{"formula": "monoclinic hafnium dioxide", "case": "point defect W_Hf, charge +1, spin 1/2, about C1 symmetry, nucleus: Hf with 7 O at 2.03 to 2.23 Å, 3.92 Å from the atom with the most spin", "xc": "HSE06", "remark": "hardly checked against measurements for such a metal; the isotropic part lacks core polarization", "¹⁷⁷Hf principal hyperfine coupling constant (smallest in magnitude) [MHz]": 5.07, "principal component of A(¹⁷⁷Hf) with the second-largest magnitude [MHz]": 5.20, "hafnium-177 hyperfine interaction tensor eigenvalue farthest from zero [MHz]": 6.20}